{"compound": "ScHfTi", "space_group": "Cmcm", "method": "r²SCAN", "quadrupole coupling size (Hf) [MHz]": 807, "highest NQR line (Hf) [MHz]": 158, "field gradient Vzz (Ti) [×10²¹ V/m²]": 0.99, "field gradient's asymmetry (Ti)": 0.41, "quadrupole coupling size (Ti) [MHz]": 5.94, "highest NQR line (Ti) [MHz]": 1.25}